First-principles data

single Cu atom on freestanding monolayer 1H-MoSe2 with one Mo and its six coordinating Se atoms removed, as adsorbed
functional: r2SCAN+rVV10
Bader charge of Cu: -0.10 e
shortest Cu-Mo distance: 2.94 Å

bare (111)-oriented copper surface, surface Cu atom (bonded to 9 Cu, and to Cl and Zr of the adsorbate; 0.1 Å above the adsorbate-free surface's top heavy atom; one of 4 alike) beside intact adsorbed ZrCl4, coverage 1.14 × 10¹⁴ cm⁻²
functional: r2SCAN on r2SCAN+rVV10 geometries
Bader charge of Cu (ground state): 0.11 e
Bader charge of Cu (with the core hole, counting its charge): 0.61 e

extra Cu atom in porous OSG (SiCOH) with CH3:Si = 2:3, charge +2 e, most stable site in each amorphous cell, cell-averaged
functional: r2SCAN
remark: the glass is a bond-switching model
Bader charge of Cu: 1.24 e
net spin moment: 1 μB

TiAlN2 (space group I41/amd), vacancy-assisted copper migration, ordered alloy, substitutional on the N site, paired with a N vacancy
functional: r2SCAN
Bader charge of Cu (at the transition state): -1.20 e
magnetic moment of Cu (at the transition state): 0.0 μB
relaxation volume (at the transition state): 16.4 Å³
shortest Cu-N distance (at the transition state): 1.84 Å
shortest Cu-Ti distance (at the transition state): 2.23 Å
shortest Cu-Al distance (at the transition state): 2.23 Å

an extra Cu atom in amorphous GeSe2, charge +1, mean over cells
functional: r2SCAN
remark: a learned potential made the glass; the guest binds to a flaw of the glass in some cells
Bader charge of Cu (at the start of migration): 0.38 e
net spin moment (at the start of migration): 0 μB
distance from Cu to its nearest atom (at the start of migration): 2.34 Å
strain energy of the glass (at the start of migration): 0.25 eV

an extra Cu atom in amorphous Al2SiO5, charge +1, mean over cells
functional: r2SCAN
remark: a learned potential made the glass
Bader charge of Cu (at the start of migration): 0.71 e
net spin moment (at the start of migration): 0 μB
distance from Cu to its nearest atom (at the start of migration): 1.86 Å
strain energy of the glass (at the start of migration): 0.55 eV

interstitial Cu in amorphous Ge2As3Se5, charge -1 e, most stable site in each amorphous cell, cell-averaged
functional: r2SCAN
remark: a learned potential made the glass; the guest binds to a flaw of the glass in some cells
Bader charge of Cu: 0.33 e
net spin moment: 0 μB

Re (space group P63/mmc), copper on a lattice site
functional: r2SCAN
Bader charge of Cu: -0.12 e
magnetic moment of Cu: 0.0 μB
relaxation volume: -2.7 Å³
shortest Cu-Re distance: 2.72 Å

extra Cu atom in borosilicate glass with four B to 15 Si, charge +2 e, most stable site in each amorphous cell, cell-averaged
functional: r2SCAN
remark: the glass is a bond-switching model
Bader charge of Cu: 1.27 e
net spin moment: 1 μB

Pd-site Cu in amorphous Pd80Si20, arithmetic mean over sites
functional: r2SCAN
remark: a learned potential made the glass
Bader charge of Cu: 0.21 e
Bader volume of Cu: 11.6 Å³
magnetic moment of Cu: 0.0 μB
distance from Cu to its nearest atom: 2.43 Å

cuprite Cu2O, nitrogen substituting for oxygen, charge -1, atom: Cu with 1 N at 1.81 Å and 1 O at 1.87 Å, 1.8 Å from the defect
functional: r2SCAN
Bader charge of Cu (ground state): 0.47 e
change in the Bader charge of Cu (from the perfect crystal): -0.08 e

Ta2C (space group P-3m1), interstitial copper atom
functional: r2SCAN
Bader charge of Cu: -1.44 e
magnetic moment of Cu: 0.0 μB
relaxation volume: 15.1 Å³
shortest Cu-Ta distance: 2.34 Å
shortest Cu-C distance: 2.52 Å

an extra Cu atom in fluorosilicate glass (SiOF) with 7% F, charge +1, mean over cells
functional: r2SCAN
remark: the glass is a bond-switching model
Bader charge of Cu (at the transition state of migration): 0.76 e
net spin moment (at the transition state of migration): 0 μB
distance from Cu to its nearest atom (at the transition state of migration): 1.99 Å
strain energy of the glass (at the transition state of migration): 0.57 eV

interstitial Cu in amorphous InGaZnO4, charge state +2, averaged over cells
functional: r2SCAN
remark: a learned potential made the glass
Bader charge of Cu (at the start of migration): 1.14 e
net spin moment (at the start of migration): 1 μB
distance from Cu to its nearest atom (at the start of migration): 1.89 Å
strain energy of the glass (at the start of migration): 2.45 eV

Pt (space group Fm-3m), (111) cleavage through a layer of substitutional Cu on Pt sites, 3.72 Cu atoms/nm² (1 per 4 primitive surface cells), charge-neutral supercell, cleaved between atomic layers 2.27 Å apart, Cu on the relaxed cleavage surface
functional: r2SCAN
remark: a lower, probably false magnetic state was set aside
Bader charge of Cu: 0.43 e
shortest Cu-Pt distance: 2.722 Å
height of Cu above the outermost host atom: -0.04 Å

extra Cu atom in phosphosilicate glass with one P to eight Si, charge state 0, averaged over cells
functional: r2SCAN
remark: the glass is a bond-switching model
Bader charge of Cu (at the start of migration): 0.61 e
net spin moment (at the start of migration): 1 μB
distance from Cu to its nearest atom (at the start of migration): 1.86 Å
strain energy of the glass (at the start of migration): 3.44 eV

TiN (space group Fm-3m), vacancy-assisted copper migration, on the N sublattice, in a pair with one N vacancy
functional: r2SCAN
Bader charge of Cu (at the transition state): -0.82 e
magnetic moment of Cu (at the transition state): 0.0 μB
relaxation volume (at the transition state): 14.7 Å³
shortest Cu-N distance (at the transition state): 1.89 Å
shortest Cu-Ti distance (at the transition state): 2.28 Å

RuAl (space group Pm-3m), Cu_Al at the (112) APB, 1/2[11-1] shift, after a sideways translation away from the ideal geometry
functional: r2SCAN
Bader charge of Cu (on the site nearest the fault plane): -0.36 e
distance from Cu to its nearest atom (on the site nearest the fault plane): 2.464 Å
Bader charge of Cu (far from the fault): 0.07 e
distance from Cu to its nearest atom (far from the fault): 2.562 Å
relaxation volume (far from the fault): -1.3 Å³

Ta4N3 (space group I4/mmm), interstitial copper atom, chemically ordered alloy
functional: r2SCAN
Bader charge of Cu: -1.25 e
magnetic moment of Cu: 0.0 μB
relaxation volume: 11.3 Å³
shortest Cu-Ta distance: 2.30 Å

interstitial Cu in amorphous Na2Si2O5, charge -1 e, most stable site in each amorphous cell, cell-averaged
functional: r2SCAN
remark: a learned potential made the glass
Bader charge of Cu: -0.04 e
net spin moment: 0 μB

1H-WSe2 monolayer, free-standing, with two side-by-side Se vacancies in the upper Se plane and one Cu atom, landing site for approach from below
functional: r2SCAN+rVV10
Bader charge of Cu: 0.44 e
Hirshfeld moment of Cu: 0.02 μB
net spin moment: 1 μB
shortest Cu-Se distance: 2.31 Å
shortest Cu-W distance: 2.74 Å

interstitial Cu in amorphous SiO2, charge +1 e, most stable site in each amorphous cell, cell-averaged
functional: r2SCAN
remark: a learned potential made the glass
Bader charge of Cu: 0.74 e
net spin moment: 0 μB

interstitial Cu in amorphous In2O3, charge state +2, averaged over cells
functional: r2SCAN
remark: a learned potential made the glass
Bader charge of Cu (at the transition state of migration): 1.09 e
net spin moment (at the transition state of migration): 1 μB
distance from Cu to its nearest atom (at the transition state of migration): 1.86 Å
strain energy of the glass (at the transition state of migration): 4.08 eV

Ni-site Cu in amorphous Ni50Zr50, arithmetic mean over sites
functional: r2SCAN
remark: a learned potential made the glass
Bader charge of Cu: -1.32 e
Bader volume of Cu: 19.1 Å³
magnetic moment of Cu: 0.0 μB
distance from Cu to its nearest atom: 2.53 Å

one Cu atom on free-standing monolayer 1H-MoS2 with two S vacancies, one in each face and as close as they can be, at 6% biaxial tension, where it lands
functional: r2SCAN+rVV10
Bader charge of Cu: -0.09 e
Hirshfeld moment of Cu: 0.06 μB
net spin moment: 1 μB
shortest Cu-Mo distance: 2.57 Å

MoP (space group P-6m2), Cu migration by the vacancy mechanism, on Mo's site, paired with a vacancy of Mo
functional: r2SCAN
remark: a structure wasn't relaxed in its final electronic state
Bader charge of Cu (in the lowest state): 0.41 e
magnetic moment of Cu (in the lowest state): 0.0 μB
relaxation volume (in the lowest state): -1.7 Å³
shortest Cu-P distance (in the lowest state): 2.44 Å
shortest Cu-Mo distance (in the lowest state): 3.10 Å

Cu adatom on a free-standing InSe monolayer containing a single top-layer Se vacancy, landing site for approach from below
functional: r2SCAN+rVV10
Bader charge of Cu: 0.32 e
Hirshfeld moment of Cu: 0.00 μB
net spin moment: 1 μB
shortest Cu-Se distance: 2.35 Å
shortest Cu-In distance: 2.73 Å

Cu adatom on pristine freestanding monolayer h-BN, as adsorbed
functional: r2SCAN+rVV10
Bader charge of Cu: 0.01 e
Hirshfeld moment of Cu: 0.82 μB
net spin moment: 1 μB
shortest Cu-N distance: 2.09 Å

Cu adatom on a free-standing 1T-TiS2 monolayer containing a single top-layer S vacancy, as adsorbed, incident from above
functional: r2SCAN+rVV10
Bader charge of Cu: 0.36 e
Hirshfeld moment of Cu: 0.04 μB
net spin moment: 3 μB
shortest Cu-S distance: 2.15 Å
shortest Cu-Ti distance: 2.65 Å

interstitial Cu in amorphous MgAl2O4, charge 0 e, most stable site in each amorphous cell, cell-averaged
functional: r2SCAN
remark: a learned potential made the glass
Bader charge of Cu: 0.06 e
net spin moment: 1 μB

AlAs (space group F-43m), interstitial Cu at the intrinsic stacking fault on (111), charge +1
functional: r2SCAN
Bader charge of Cu (on the lowest site in the fault): -0.06 e
distance from Cu to its nearest atom (on the lowest site in the fault): 2.385 Å
Bader charge of Cu (far from the fault): 0.21 e
distance from Cu to its nearest atom (far from the fault): 2.488 Å

interstitial Cu in amorphous ZrSiO4, charge state +1, averaged over cells
functional: r2SCAN
remark: a learned potential made the glass
Bader charge of Cu (at the start of migration): 0.73 e
net spin moment (at the start of migration): 0 μB
distance from Cu to its nearest atom (at the start of migration): 1.85 Å
strain energy of the glass (at the start of migration): 0.65 eV